PBE gives calcite-type manganese carbonate (spins alternating (10-10) planes) a mass density of 3.608 g/cc and a mean NN distance of 1.480 Å. Experimentally, MnCO3 (rhodochrosite, R-3c) has a density of 3.7 g/cm³ (at STP).
PBE predicts that TiSiO4 [Cmmm] (-2.25% biaxial strain in the (010) plane) has an atomic volume of 9.0 Å3/atom.
rev-vdW-DF2 gives NaGaSeTe [#160] (on the lattice of InGaSeTe) a DOS within ~0.2 eV of EF of 0.762 states/eV per atom and a mean Fermi speed of 2.362 10⁵ m/s.
r2SCAN predicts that ThCo₂Ge₂ [#129] (spins ferromagnetic) has a DOS within ~0.2 eV of EF of 0.781 states/eV per atom and a spin polarization near the Fermi level of 2.05 %.
PBEsol gives PtNiGeSi [Pm] (at 2.5 GPa) an atomic volume of 13.8 Å3/atom.
PBEsol predicts that HfZrNbN₃ [#44] (+2% uniaxial strain along [100]) has an atomic volume of 11.3 Å3/atom.
PBE predicts that InGa₂N₃ [#119] (+2% uniaxial strain along [001], other dimensions held) has a conduction-band effective mass of 0.05 m0.
r2SCAN predicts that KNa₂Mn₂F₇ [#139] has a maximum site-projected spin moment of 4.580 μ_B.